Calculated properties

Calculations on the band of the Si-O stretch of O bonded to Hf and Si (mixed with the Hf-O stretch of O bonded to Hf and Si; one mode per cell) at the reacting site after the step O-SiMe3* + HfCl4 → O-HfCl3* + SiMe3Cl (earlier: SiMe3(NMe2) binds at O-H and loses NMe2 as HNMe2) on SiO$_2$(101) (α-cristobalite, 4.9 single silanols/nm²) (1.6 nm² cell) with rev-vdW-DF2 (remark: not checked against measurements; the product may have lower forms) yield an IR intensity per cell with the field normal to the surface of 370 km/mol.
With PBEsol, we obtain for the band of the C-H stretch of CH bonded to two C (4 modes per cell) at the reacting site after the step Si-H* + CoCp2 → Si-C5H5* + CoH(C5H5) on Si(100)-(2×1) with the dangling bond of each dimer atom saturated by H (1.2 nm² cell) (remark: not checked against measurements; the product may have lower forms; rough, from few k-points) an integrated IR absorption intensity per cell, summed over both in-plane polarisations of 19 km/mol.